DFT results

rev-vdW-DF2 run on reaction Pt(CH2)(CH3)2(Cp)* → Pt(CH3)2(Cp)* + CH2* on Si-terminated PtSi(011) (axes b < a < c) (remark: this method puts whole depositions too far uphill) finished: surface reaction energy ΔE, each adsorbate in its own cell = 0.08 eV
RPBE//rev-vdW-DF2 run on *CH3C(C)CH2 → *CH3CC + *CH2 on the Al-terminated (110) facet of Al3Ta (remark: not checked against measurements) finished: surface reaction energy ΔE, each adsorbate in its own cell = 0.28 eV
r²SCAN+rVV10//rev-vdW-DF2 run on the reaction Al(acac)I* → Al(acac)* + I* on Al/Ni-terminated NiAl(110), acac: acetylacetonate (remark: this method puts whole depositions too far uphill) finished: surface reaction energy ΔE, each adsorbate in its own cell = -0.08 eV
RPBE//rev-vdW-DF2 run on cyclo[CCCHCHCHCH]* → cyclo[CCCCHCHCH]* + H* on Rh(211) (remark: not checked against measurements) finished: surface reaction energy ΔE, each adsorbate in its own cell = 0.07 eV
optB88-vdW//r²SCAN+rVV10 run on amorphous HfO2 with 6.7 OH/nm², reaction [C4H9S]* + Hf(NEtMe)4 → NEtMe* + [C4H9S]Hf(NEtMe)3 (Hf(NEtMe)4 = tetrakis(ethylmethylamido)hafnium) at a full inhibitor layer of butanethiol (bound by BuSH + OH* → C4H9S* + H2O; 3.3 per nm²), less one molecule per cell,, surface cell area 1.19 nm² (remark: not checked against measurements; one patch of a glass that a learned potential made; the separated products may be too high) finished: ΔE_r for non-interacting reactants going to non-interacting products = 1.42 eV
optB88-vdW//rev-vdW-DF2 run on bond-breaking step that turns adsorbed AlBrCl2 into adsorbed AlBrCl plus chlorine adatom on Al/Sc-terminated Al3Sc(111) (remark: this method puts whole depositions too far uphill) finished: surface reaction energy ΔE, each adsorbate in its own cell = -0.10 eV
optB88-vdW//rev-vdW-DF2 run on cyclo[C(CHCH3)CHCHCHCH]* + O* → cyclo[C(CHCH2)CHCHCHCH]* + OH* on Ir(111) (remark: not checked against measurements) finished: surface reaction energy ΔE, each adsorbate in its own cell = 0.22 eV
RPBE//rev-vdW-DF2 run on breakdown of CH2C(O)O already adsorbed on nickel (111) into CH2* and CO2* (remark: not checked against measurements) finished: surface reaction energy ΔE, each adsorbate in its own cell = -0.51 eV
optB88-vdW//r²SCAN+rVV10 run on amorphous SiO2 with 4.1 OH/nm², reaction O-H* + MoCp2H2 → O-MoH(C5H5)2* + H2 (MoCp2H2 = bis(cyclopentadienyl)dihydridomolybdenum) at a full inhibitor layer of bis(dimethylamino)dimethylsilane (bound by SiMe2(NMe2)2 + H* → SiC4H12N* + C2H7N; 2.1 per nm²), surface cell area 1.45 nm² (remark: not checked against measurements; one patch of a glass that a learned potential made; the slab has a lower form) finished: reaction energy from the separated reactants to the adsorbed products = -0.03 eV
rev-vdW-DF2 run on bond-breaking step that turns adsorbed HfHCl into adsorbed HfH plus chlorine adatom on Hf/N-terminated HfN(100) (remark: this method puts whole depositions too far uphill; the program warned about an electronic state) finished: surface reaction energy ΔE, each adsorbate in its own cell = 0.94 eV
optB88-vdW//r²SCAN+rVV10 run on a-Si3N4 with 4.3 NH2/nm² and 4.3 NH/nm², reaction N-H* + Ru(EtCp)2 → N-Ru(EtCp)* + EtCpH (Ru(EtCp)2 = bis(ethylcyclopentadienyl)ruthenium) at a full inhibitor layer of dichlorodimethylsilane (bound by SiMe2Cl2 + H* → SiC2H6Cl* + HCl; 2.6 per nm²), surface cell area 1.16 nm² (remark: not checked against measurements; its edge-sharing tetrahedra may be unusually reactive; one patch of a glass that a learned potential made; the separated products may be too high; the slab has a lower form) finished: ΔE_r for non-interacting reactants going to non-interacting products = 1.94 eV
rev-vdW-DF2 on r²SCAN+rVV10 geometries run on SiOCN glass (H atomic fraction 11%, model stoichiometry Si40O40N18C10H14), reaction Si-O + HF → Si-F + H-O of one molecule with one Si-O bond, one site selected for low final-state energy, d(Si–O) = 1.64 Å, ∠Si–O–Si = 144°, attacked Si with 3 O and 1 C neighbors, leaving O with 2 Si (remark: the same calculation in r2SCAN+rVV10 missed its lab check on reaction energies; the glass is a bond-switching model) finished: energy change on reaction, starting from the free gas and the gas-free glass (negative when favoured) = -1.24 eV
r²SCAN+rVV10//rev-vdW-DF2 run on reaction Mo(Cp)* → Mo* + (Cp)* on Si-terminated Mo3Si(110) (remark: this method puts whole depositions too far uphill) finished: surface reaction energy ΔE, each adsorbate in its own cell = 2.29 eV
optB88-vdW//rev-vdW-DF2 run on decomposition of adsorbed SiCl3N(C(CH3)(NCH(CH3)2))(CH(CH3)2) to adsorbed SiCl2N(C(CH3)(NCH(CH3)2))(CH(CH3)2) and an adsorbed chlorine atom on the Ni/Si-terminated (111) surface of NiSi (remark: not checked against measurements; a lower, chelated state may have been missed) finished: surface reaction energy ΔE, each adsorbate in its own cell = -1.63 eV
optB88-vdW//rev-vdW-DF2 run on bond-breaking step that turns adsorbed SiClF2 into adsorbed SiClF plus fluorine adatom on Co/Si-terminated CoSi(100) (remark: not checked against measurements) finished: surface reaction energy ΔE, each adsorbate in its own cell = 0.68 eV
rev-vdW-DF2 run on elementary step SiBr* + * → Br* + Si* on Mo(110) with 14.3 Si/nm² pre-adsorbed, supercell area of 1.12 nm² (remark: not checked against measurements; the surface itself rearranges; the layer rearranges into a higher form than its reference, and a lower one may exist) finished: surface reaction energy ΔE, each adsorbate in its own cell = -0.17 eV
RPBE//rev-vdW-DF2 run on SiH4(a) + Br(a) → SiH3(a) + HBr(a) on tetragonal MoSi2(112) (Si-terminated) (remark: not checked against measurements) finished: surface reaction energy ΔE, each adsorbate in its own cell = 0.71 eV
r²SCAN+rVV10 run on amorphous SiCN:H dielectric whose H atomic fraction is 39% (represented by Si36N22C28H54), reaction Si-C + NH3 → Si-NH2 + H-C of one molecule with one Si-C bond, attack on Si bonded to 1 N and 3 C, cleaving one 1.96 Å bond to C that carries 1 H and 3 Si, at 102°, 111° and 121° to that bond, site chosen for low TS energy (remark: this method missed its lab check on reaction energies; the glass is a bond-switching model) finished: energy change on reaction, starting from the free gas and the gas-free glass (negative when favoured) = -0.86 eV
rev-vdW-DF2 on r²SCAN+rVV10 geometries run on SiBCN glass (H atomic fraction 8%, model stoichiometry Si28B24N54C8H10), reaction B-C + HF → B-F + H-C of one molecule with one B-C bond, at one B–C bond (1.59 Å) chosen for its low-lying transition state, where the attacked B has 2 N and 1 C neighbors and the leaving C has 3 B and 1 Si, at 99°, 116° and 126° to the bond (remark: the same calculation in r2SCAN+rVV10 missed its lab check on reaction energies; the glass is a bond-switching model; this glass's gap and easiest reactions may be those of defects) finished: energy change on reaction, starting from the free gas and the gas-free glass (negative when favoured) = -1.77 eV
PBE0-D3(BJ) on r²SCAN+rVV10 geometries run on amorphous LaAlO3, reaction La-O + NH3 → La-NH2 + H-O of one molecule with one La-O bond, lowest found in a search over such bonds (remark: the same calculation in r2SCAN+rVV10 missed its lab check on reaction energies; a learned potential made the glass; the search is unsure in glasses with a metal; the attacked bond doesn't fully break) finished: energy change on reaction, starting from the free gas and the gas-free glass (negative when favoured) = -0.88 eV
rev-vdW-DF2 run on RuH(PF3)3* ⟶ RuH(PF3)2* + PF3* dissociation on the mixed Ru/Si-terminated (110) facet of RuSi (CsCl type) (remark: this method puts whole depositions too far uphill) finished: surface reaction energy ΔE, each adsorbate in its own cell = -0.08 eV
RPBE//rev-vdW-DF2 run on the reaction SiH3* → SiH2* + H* on Si-terminated ZrSi2(021) (axes c < a < b) (remark: not checked against measurements) finished: surface reaction energy ΔE, each adsorbate in its own cell = -0.21 eV
rev-vdW-DF2 run on surface decomposition of HCO* to CO* + H* on the Si termination of NbSi2(10-12) (remark: not checked against measurements) finished: surface reaction energy ΔE, each adsorbate in its own cell = -0.23 eV
rev-vdW-DF2 run on the reaction tmm* + O* → CH2C(CH)CH2* + OH* on Ru(10-11), tmm: trimethylenemethane (remark: not checked against measurements) finished: surface reaction energy ΔE, each adsorbate in its own cell = 0.46 eV
r²SCAN+rVV10 run on stepped Si(001)-(2×1) with nonrebonded SB steps, H-terminated except at the reaction site, reaction SiH2Cl* + H* → SiH2* + HCl(g) (elimination from an adsorbed fragment; the group's Cl leaves with the other site's H) at two neighbouring atoms of a step's edge (Si-SiH2Cl and Si-H), 4.73 nm² supercell (remark: not checked against measurements) finished: reaction energy including product desorption, at the best site found = 2.01 eV
r²SCAN+rVV10//rev-vdW-DF2 run on the reaction Ni(cyclo[C(CHCH3)CHCHCHCH])* → Ni* + cyclo[C(CHCH3)CHCHCHCH]* on Ni-terminated δ-Ni2Si(100) (axes b < a < c) (remark: this method puts whole depositions too far uphill) finished: surface reaction energy ΔE, each adsorbate in its own cell = 0.65 eV
ωB97M-V//r²SCAN+rVV10 run on hydroxylated monoclinic ZrO2(-111) facet bearing 4.5 bridging OH groups per square nanometer, reaction O-H* + HfCl4 → O-HfCl3* + HCl at a full inhibitor layer of acetylacetone (enol) (bound by Hacac + OH* → C5H7O2* + H2O; 3.0 per nm²), less one molecule per cell,, surface cell area 1.33 nm² (remark: not checked against measurements; the reference layer relaxed to a lower form) finished: ΔE_r for non-interacting reactants going to non-interacting products = -1.29 eV
RPBE//r²SCAN+rVV10 run on bare (110) face of tungsten, reaction pyrrole → NC4H4* + H* (by N-H scission), surface cell area 1.13 nm² (remark: not checked against measurements) finished: reaction energy from the separated reactants to the adsorbed products = -1.21 eV
RPBE//rev-vdW-DF2 run on the reaction Ta(NH)Br* → Ta(NH)* + Br* on N-terminated ε-TaN(10-11) (remark: this method puts whole depositions too far uphill) finished: surface reaction energy ΔE, each adsorbate in its own cell = 0.50 eV
optB88-vdW//rev-vdW-DF2 run on dissociation of adsorbed RuO into adsorbed Ru and O on Al-terminated RuAl(100) (remark: this method puts whole depositions too far uphill) finished: surface reaction energy ΔE, each adsorbate in its own cell = -0.51 eV
RPBE//r²SCAN+rVV10 run on TiN(111), with a full layer of O in the places of the next N, and H on one O in three, etch step *Ti + *OH + HCl(g) → *Ti-Cl + H2O(g) (HCl turning OH into H2O), 0.93 nm² supercell (remark: not checked against measurements; a surface atom is also pulled from its site) finished: energy change of reaction, separated reactants to products after desorption = 1.26 eV, energy of the adsorbed product state with respect to the separated reactants = 1.08 eV
optB88-vdW//rev-vdW-DF2 run on SiN(CH3)2(ads) + H(ads) → HN(CH3)2(ads) + Si(ads) on Si-terminated tetragonal WSi2(112) (remark: not checked against measurements) finished: surface reaction energy ΔE, each adsorbate in its own cell = 0.12 eV